Simulation summary

formula, space group, case, method, remark, result, expt.
RuNiGeSi(0 0 1) surface, P2₁, 4.6 Å film, GGA-PBEsol, -, density of electronic states g(E) within roughly 0.2 eV on either side of the Fermi level 0.700 states/eV per atom, -
Rh₂O₃(0001) surface, R3̄c, 7.0 Å film, RPBE, -, ionization potential (IP) 4.76 eV, -
ordered Mg₀.₅Zn₀.₅Cl₂, C2/m, "atomically thin sheet, 1 layer", PBEsol+D3(BJ), -, E_vac − E_CBM 3.35 eV, -
SiC(101̄0) surface, P6₃/mmc, 5.0 Å film, GGA-PBE, doubtful, density of electronic states g(E) within roughly 0.2 eV on either side of the Fermi level 0.152 states/eV per atom, -
WC-type MoP(112̄0) surface, -, 8.0 Å film, PW91, -, density of electronic states g(E) within roughly 0.2 eV on either side of the Fermi level 0.931 states/eV per atom, -
WTiO4, Cmmm, -, GGA-PBE, -, lattice constant a 6.682 Å; cell length b 6.920 Å; unit-cell edge length c 2.872 Å; mass per unit volume 7.395 g/cm^3; mean nearest-neighbour distance 1.990 Å; minimum nearest-neighbour distance 1.969 Å, -
RuO₂(0 0 1) surface, P4₂/mnm, 20.1 Å film, GGA-PBEsol, -, work function 4.39 eV, RuO2 (P42/mnm): work function = 5 eV
hexagonal Ag2O, P-3m1, "Pb substituting for Ag, 1 in 18", r2SCAN meta-GGA, -, lattice constant a 3.199 Å; unit-cell edge length c 4.944 Å; ⟨d⟩ from the doped site to its 3 NNs 2.159 Å; relative change in volume per atom 2.641 %, -
Pd6Si2Ge, P-6, -, PET-OMAD-S (machine-learned potential), -, S-wave velocity of the polycrystalline material 2.381 km s⁻¹; Debye temperature ΘD from the average sound velocity 329.8 K, -
Pb₃STe₂(1 0 0) surface, I4/mmm, 11.1 Å film, DFT-LDA, -, ionization potential (IP) 4.50 eV, -
LiAg₂Al, Fm3̄m, "neutral vacant Al site (Va_Al), 32-atom cell, from the pure elements", PET-OMat-S (machine-learned potential), -, defect formation enthalpy ΔHf 1.42 eV, -
TaNbAsP(0 1 0) surface, Imm2, 10.2 Å film, MACE-MPA-0 (machine-learned potential), -, surface energy γ 2.13 J m-2, -
Sc₂Nb₂AuAg(0 1 0) surface, Cm, 7.6 Å film, r2SCAN meta-GGA, -, work function 3.54 eV, -
Cu₂HfP₂, P3̄m1, -, GGA-PBEsol, -, E_f -0.67 eV atom⁻¹, -
YBiI₆, R3, -, PET-OMat-S (machine-learned potential), doubtful: it includes the strain energy of another functional's geometry, E_f -1.09 eV atom⁻¹, -
SnGeSb₄Te₈, Cm, "atomically thin sheet, 1 layer", DFT-LDA, -, computed energy gap 0.24 eV, -
Sr6AlGaN6, P-6, "neutral N vacancy (next to 1 Ga), 28-atom cell", PBE0, doubtful, total spin magnetic moment of the cell 0.000 μ_B; largest on-site spin moment 0.000 μ_B, -
β-Si₃N₄(0001) surface, -, 7.3 Å film, GGA-PBEsol, -, ionization potential (IP) 5.82 eV, -
hexagonal La₂O₃, -, "neutral vacant La site (Va_La), under +1% of biaxial strain in the (0001) plane, 30-atom cell", GGA-PBE, -, largest on-site spin moment 0.262 μ_B, -
InGaSe2, Pm, -, PET-OMat-S+D3(BJ) (machine-learned potential), -, volume 27.0 Å^3/atom, -
ordered Ge₀.₂₅Si₀.₇₅, R3m, -, PET-MAD-S 1.6 (machine-learned potential), -, E_f 0.00 eV atom⁻¹, -
perovskite-type RbNbO₃, Amm2, "neutral vacant O site (Va_O) (next to 1 Nb), 30-atom cell, from the pure elements", WC, doubtful: it includes the strain energy of another functional's geometry, defect formation enthalpy ΔHf 4.70 eV, -
BN, P6̄m2, "atomically thin sheet, 2 layers", DFT-LDA, doubtful, ionization potential (IP) 6.26 eV, -
In₂GaAlO₆, R3, "neutral In-on-Al antisite (In_Al), 40-atom cell, from the pure elements", GGA-PBEsol, -, defect formation enthalpy ΔHf 3.75 eV, -